{"formula": "H-elimination step cyclo[C(CH₂CH₃)CH₂CH₂CH₂CH₂]* → cyclo[C(CH₂CH₃)CH₂CH₂CH₂CH]* + H* on an Mo(110) slab", "xc": "RPBE//rev-vdW-DF2", "remark": "not checked against measurements", "reaction energy (each species adsorbed separately) [eV]": -0.67}
{"formula": "gas-phase ion-pair formation e⁻ + Si(NMe2)2(NEtMe) → Si(NMe2)(NEtMe)⁺ + NMe2⁻ + e⁻", "xc": "PBE0-D3(BJ)//ωB97X-D3(BJ)", "remark": "not checked against measurements", "thermochemical threshold energy at 0 K [eV]": 8.84}
{"formula": "Pca2₁ HfO₂ with 3.12% Ca on cation sites, compensated by vacancies on 1.56% of O sites", "case": "single-domain (111) epitaxial film at +1% in-plane biaxial strain, single Hf₃₁CaO₆₃ SQS, 1 ∥ long axis, 3 ∥ polarization defined relative to the fluorite phase", "xc": "r²SCAN+rVV10", "remark": "not checked against measurements", "piezoelectric constant e33 [C/m²]": -1.22, "piezoelectric constant e31 [C/m²]": -1.64, "piezoelectric constant e32 [C/m²]": -1.46, "piezoelectric constant e15 [C/m²]": -0.27, "piezoelectric constant e24 [C/m²]": 0.58}
{"formula": "Si on Sn's site in free-standing monolayer 1T-SnS2", "xc": "r²SCAN+rVV10 + spin-orbit coupling", "remark": "one charge is never the lowest in HSE06 (negative U); such values missed their lab check", "transition level above valence band (+2/+1) [eV]": 0.31, "transition level below conduction band (+2/+1) [eV]": 1.64, "transition level relative to the vacuum level (+2/+1) [eV]": -6.80, "transition level above valence band (+1/0) [eV]": -0.40, "transition level below conduction band (+1/0) [eV]": 2.36, "transition level relative to the vacuum level (+1/0) [eV]": -7.51}